Formula & System & Method & d(Si–H) of the new bond in the product [Å] \\
\hline
Si(111) surface with each topmost Si atom bonded to one H atom & etch step (*Si)SiI3 + H2O(g) → *SiH + SiI3(OH)(g) (H2O breaking the last Si-Si back bond), 1.15 nm² cell & r2SCAN+rVV10 & 1.50 \\